{"compound": "amorphous InGaZnO4", "system": "Zn atom (bonded to 4 O; 2.79 Å from the defect) at interstitial H (charge -1; as a hydroxyl; nearest metals Zn at 2.3 Å, Ga at 2.5 Å, Zn at 2.8 Å, Ga at 2.9 Å and Ga at 3.2 Å)", "method": "r²SCAN", "remark": "not checked against measurements; a learned potential made the glass; it may ionize in a larger cell; metals trap two of the electrons, and in HSE06 such forms are almost never as stable as charge +1; includes a lasting rearrangement of the glass; without the cell's charged background, about 0.2 eV higher per unit of positive charge; with the core hole its sign may differ", "initial-state contribution to the Zn 1s binding energy shift from the average over Zn atoms in the defect-free film [eV]": -0.01, "initial-state chemical shift of the Zn 1s XPS binding energy from the same atom's defect-free value [eV]": -0.19}